DFT results

We ran DFT (PBE) on a P-for-As substitution (P$_{\mathrm{As}}$) in SrAgNiAs$_2$ (strontium silver nickel arsenide) in I$\bar{4}$m2, no. 119 (25% P doping, +2% biaxial strain in the (001) plane) and found that its DOS within ~0.4 eV of E$_F$ is 0.356 states/eV per atom.
When SnGe3S2Te2 in Pm is calculated with DFT (PBE), the conduction-band effective mass is 0.18 m_e.
When the (0001) face of 4H-germanium (slab thickness 6.7 Å, H-passivated) is calculated with RPBE, the electron affinity (EA) is 3.68 eV.
When a Zr-for-La substitution (Zr$_{\mathrm{La}}$) in LaAl$_6$ intermetallic in P4/nbm, no. 125 (1 out of 4) is calculated with DFT (PBEsol), the substitution energy E$_{sub}$ is 1.05 eV.
When In$_3$GaSb$_4$ (indium gallium antimonide) in P$\bar{4}$3m, no. 215 is calculated with MACE-MPA-0+D3(BJ) (machine-learned potential), the cell volume per atom is 33.1 Å³ per atom.
We ran DFT (PBEsol) on the (010) face of Na$_2$LiRh$_3$O$_6$ (sodium lithium rhodium oxide) in C2/m, no. 12 (thickness t = 14.1 Å) (remark: doubtful: it includes the strain energy of another functional's geometry) and found that its E$_{surf}$ is 1.86 J m-2.
When the (101) face of copper monoxide (CuO) in P4$_2$/mmc, no. 131 (thickness t = 7.6 Å) is calculated with DFT-LDA, the work function Φ is 5.76 eV. Experiment gives CuO (tenorite, C2/c) a work function of 5.3 eV.
When the (001) face of MnP-type platinum monogermanide in Pnma, no. 62 (thickness t = 9.1 Å) is calculated with DFT-LDA, the work function Φ is 4.96 eV.